With r²SCAN+rVV10, we obtain for (Bi2O3)0.504(WO3)0.496 glass (remark: a learned potential made the glass; the cells have voids) a mean Born charge of Bi of 4.23 e, a mean Born charge of O of -2.29 e and a mean Born charge of W of 5.21 e. With r²SCAN+rVV10, we obtain for (SiO2)0.857(Na2O)0.143 glass (remark: a learned potential made the glass) a mean Born charge of Na of 1.09 e, a mean Born charge of O of -1.61 e and a mean Born charge of Si of 3.13 e. With r²SCAN+rVV10, we obtain for (SiO2)0.95(BaO)0.05 glass (remark: a learned potential made the glass) a mean Born charge of Ba of 2.53 e, a mean Born charge of O of -1.64 e and a mean Born charge of Si of 3.24 e. Calculations on (In2O3)0.786(SiO2)0.107(SnO2)0.107 glass with r²SCAN+rVV10 (remark: a learned potential made the glass) yield a mean Born charge of In of 3.26 e, a mean Born charge of O of -2.11 e, a mean Born charge of Si of 3.31 e and a mean Born charge of Sn of 3.91 e. With r²SCAN+rVV10, we obtain for amorphous Si15Ge5Te45Se35 (remark: a learned potential made the glass; the alloy has partly unmixed) a mean Born charge of Ge of 2.39 e, a mean Born charge of Se of -1.36 e, a mean Born charge of Si of 2.41 e and a mean Born charge of Te of 0.00 e. Calculations on (Al2O3)0.595(HfO2)0.198(ZrO2)0.149(Y2O3)0.058 glass with r²SCAN+rVV10 (remark: a learned potential made the glass) yield a mean Born charge of Al of 2.84 e, a mean Born charge of Hf of 4.64 e, a mean Born charge of O of -2.05 e, a mean Born charge of Y of 3.75 e and a mean Born charge of Zr of 4.62 e. With r²SCAN+rVV10, we obtain for Si0.75Ca0.25O1.317N0.289 glass (remark: a learned potential made the glass) a mean Born charge of Ca of 2.39 e, a mean Born charge of N of -2.07 e, a mean Born charge of O of -1.78 e and a mean Born charge of Si of 3.13 e. With r²SCAN+rVV10, we obtain for (ZnO)0.788(In2O3)0.182(Ga2O3)0.03 glass (remark: a learned potential made the glass) a mean Born charge of Ga of 2.86 e, a mean Born charge of In of 3.17 e, a mean Born charge of O of -2.10 e and a mean Born charge of Zn of 2.11 e.